DFT results

Si3Ge (P-4m2) doped with carbon to 1.9×10²⁰ cm⁻³ (1.56% of the germanium sites), non-SOC calculation, ordered alloy host at its undoped r2SCAN lattice constants, periodic neutral impurity array
functional: LAK on r²SCAN geometries
remark: not checked against measurements
undoped-host energy of the Γ–Z conduction valley 0.33 of the way from Γ toward Z, measured from the CBM: 0.156 eV
Δ energy of the conduction valley 0.33 of the way from Γ to Z above the CBM, doped vs. undoped: -0.003 eV